Computed values

Compound; Case; Theory; Remark; Transition level above valence band of amorphous Al2O3 (0/-1) [eV]
Si-on-Al substitutional defect near the amorphous Al2O3/amorphous SiO2 heterointerface; 4.9 Å from interface 2 in a-Al2O3, coordinated by 5 O; HISS; "one site in one model; a metastable level in HSE06; includes a wider rearrangement of the stack; not converged with the cell's size; the same calculation in HSE06 missed its lab check"; 5.20